r²SCAN gives F at the Σ19 symmetric tilt grain boundary of bcc W with boundary plane (116) and tilt axis [1-10] (solute concentration at the boundary of 1 atom/0.62 nm²) (remark: not checked against measurements; the host has moments that may be an artifact) a surface binding energy of the solute relative to a substitutional site in bulk W, negative for binding, for the site inherited from the cleaved boundary of -6.94 eV.